Simulation summary

At the r²SCAN+rVV10 level, the B–N antisite pair in hexagonal BN (charge: 0) shows a formation energy of a close antisite pair of 8.06 eV.

According to DFT-r2SCAN, the Al–Ca antisite pair in Al2 C2 Ca1 (space group P$\bar{3}$m1) (charge: 0) has a formation energy of a close antisite pair of 5.55 eV.

At the DFT-r2SCAN level, the Ta–Ti antisite pair in C4 Ta1 Ti3 (space group Cmmm) (charge: 0) shows a formation energy of a close antisite pair of -0.03 eV.

At the r²SCAN+rVV10 level, As and Sb on each other's sites in Al2SbAs (space group P-4m2) (charge: 0) shows a formation energy of a close antisite pair of -0.17 eV.